DFT-r2SCAN gives a Zn atom (bonded to 4 O at 1.93 to 2.00 Å) in amorphous InGaZnO4 of low density (5.53 g/cm³) (defect-free, quenched sample 1) (remark: such values missed their lab check; a learned potential made the glass) a nuclear quadrupole coupling constant C_Q of ⁶⁷Zn of -15.7 MHz and an asymmetry parameter of the nuclear quadrupole interaction of 0.28.